Computed values

## YMoAlC (C2/m)
r²SCAN results
net moment: 0.00 μB/atom

## MoNi2Cu (Pmmn)
r²SCAN results
density: 9.65 g/cm³
energy above competing phases: 18 meV/atom
cohesive energy: 4.73 eV/atom
states at Fermi level: 0.60 per eV per atom